Calculated properties

compound & case & functional & remark & result \\
\hline
pristine Al(111) & ordered monolayer of the phosphonic acid C11H26NO3P (R-PO(OH)2 → RPO3H* + ½ H2, R = 11-aminoundecyl), 4.15 molecules per nm², 2 per cell & BEEF-vdW on rev-vdW-DF2 geometries & this kind of calculation missed its lab check; such changes were mostly too negative; a thicker slab binds a little more weakly & overlayer-induced change in work function ΔW -2.04 eV \\
reaction CoCp(CO)2(g) + 2 SiH3N(CH3)2(g) → CoSi2(s) + CpH(g) + 2 HN(CH3)2(g) + 2 CO(g) + 3/2 H2(g) & - & RPBE//rev-vdW-DF2 & this method missed its lab check, putting depositions too far uphill & electronic energy change of the reaction, ΔE 0.35 eV; ΔrG at 200 °C, pi = 1 bar for every gas -1.73 eV; ΔrG at 300 °C, pi = 1 bar for every gas -2.16 eV; ΔrG at 400 °C, pi = 1 bar for every gas -2.58 eV \\